Ca2In4O7N [P1], far pair
functional: PBE0
remark: doubtful: it includes the strain energy of another functional's geometry
interaction energy of the pair (negative for attraction): -0.029 eV